Simulation summary

Within DFT (PBE), ordered Ge$_{0.5}$Si$_{0.5}$C in R3m, No. 160 is found to have a lattice constant a of 3.179 Å, a lattice constant c of 16.28 Å, a density of 4.361 g/cm³, a mean distance to the nearest neighbour of 1.777 Å and a shortest distance between two atoms of 1.589 Å.
Within rev-vdW-DF2, Pt-site Ga (next to 3 S and 3 Te) in Pt$_2$S$_2$SeTe in P3m1, No. 156 (12.5% Ga doping) is found to have a lattice constant a of 3.746 Å, a lattice constant c of 9.985 Å, a mean distance from the doped site to its 6 nearest neighbours of 2.631 Å and a change in volume per atom of 1.163 %.